With transition-state theory on HSE06-D3(BJ)//r2SCAN+rVV10, we obtain for the etch step F2(g) → F (on a further Si) + F (on its neighbour Si and a further Si), with the surface's Si-Si parted (the first reaction of F2 near the Ge-Si back bond of (*Si)2GeF2; once the site has reacted with 1 F2; Ge in place of the reacting Si atom) on Si(100)-(2×1) passivated with one F per dimer atom (two per dimer) (1.18 nm² cell) (remark: r2SCAN+rVV10 missed its lab check on barriers; another bond may react more easily; the saddle may be that of another motion) a log10 of the rate of passing over the activation barrier in s⁻¹ per available site, gas reactant at 1 Torr, 25 °C of 2.5, a log10 of the rate of passing over the activation barrier in s⁻¹ per available site, gas reactant at 1 Torr, 250 °C of 2.9 and a log10 of the rate of passing over the activation barrier in s⁻¹ per available site, gas reactant at 1 Torr, 600 °C of 3.3.

With transition-state theory on r2SCAN+rVV10, we obtain for the reaction O-HfCl3* + HCOOH → O-HfCl2(O2CH)* + HCl (co-reactant's ligand exchange; following O-H* + HfCl4 → O-HfCl3* + HCl; the grafted Hf is bonded to one O and one OH of the surface) on low-cristobalite SiO<sub>2</sub>(101) with 4.9 single silanol groups per square nanometre (1.63 nm² cell) (remark: this method missed its lab check on barriers; the products lie above the transition state; the saddle may be that of another motion) a log10 of the gas-surface reaction rate in s⁻¹ per free site at a reactant gas pressure of 1 Torr and 200 °C of 3.1, a log10 of the gas-surface reaction rate in s⁻¹ per free site at a reactant gas pressure of 1 Torr and 300 °C of 2.8, a log10 of the gas-surface reaction rate in s⁻¹ per free site at a reactant gas pressure of 1 Torr and 400 °C of 2.6, a log10 k (s⁻¹) for barrier crossing from the adsorbed state, 100 °C of 1.6, a log10 k (s⁻¹) for barrier crossing from the adsorbed state, 200 °C of 4.0 and a log10 k (s⁻¹) for barrier crossing from the adsorbed state, 300 °C of 5.6.

Calculations on the etch step Cl2(g) → Cl (on a further Ge) + Cl (on a further Si), with the surface's Ge-Si parted (the first reaction of Cl2 near the Ge-Si dimer bond of (*Si)2(*SiH)GeH) on H-terminated Si<sub>0.5</sub>Ge<sub>0.5</sub>(100)-(2×1) surface with one H per dimer atom (at a site where one Ge atom starts bonded to H at 1.54, Si at 2.40, Si at 2.41, Si at 2.44 Å, 1.22 nm² cell) with transition-state theory on HSE06-D3(BJ)//r2SCAN+rVV10 (remark: r2SCAN+rVV10 missed its lab check on barriers; another bond may react more easily; one random arrangement of the alloy) yield a log10 of the rate of passing over the activation barrier in s⁻¹ per available site, gas reactant at 1 Torr, 25 °C of -2.6, a log10 of the rate of passing over the activation barrier in s⁻¹ per available site, gas reactant at 1 Torr, 250 °C of -0.4, a log10 of the rate of passing over the activation barrier in s⁻¹ per available site, gas reactant at 1 Torr, 600 °C of 0.9, a log10 k (k in s⁻¹) at 25 °C, starting from the adsorbed state of 3.4, a log10 k (k in s⁻¹) at 250 °C, starting from the adsorbed state of 7.1 and a log10 k (k in s⁻¹) at 600 °C, starting from the adsorbed state of 9.0.